First-principles data

Within LDA, PbGeSi (space group P-1) is found to have a density of states within about 0.4 eV of the Fermi level of 0.150 states/eV per atom. Within SCAN, CaPtSiGe2 (space group I4mm) is found to have a volume of 18.7 Å³ per atom. Within r²SCAN, intermetallic Cu5Sn (space group P2/m) (remark: doubtful: two programs disagree under PBEsol) is found to have a lattice constant c of 5.541 Å. Within DD-PBE0, indium aluminum nitride (InAl2N3) (space group P3m1) (-2% uniaxial strain along [0001]) is found to have a calculated band gap of 2.64 eV. magnesium aluminum selenide (MgAl2Se4) (space group P-42m) was studied in HSE06+D3(BJ), where its calculated smallest direct gap equals 3.293 eV. Within GGA-PBEsol, intermetallic CrRh (space group P4/mmm) is found to have a lowest optical phonon at the zone centre (negative if imaginary) of 165.2 cm⁻¹. Hf3S3Se2Te (space group P3m1) was studied in rVV10 (remark: without LO-TO splitting), where its highest zone-center phonon equals 303 cm⁻¹. Hf2ZrS6 (space group Cm) (+2% uniaxial strain along [100]) was studied in r²SCAN, where its lowest optical phonon at the zone centre (negative if imaginary) equals 61.37 cm⁻¹, its mean electronic relative permittivity equals 8.663 and its long-wavelength refractive index (mean over directions) equals 2.943.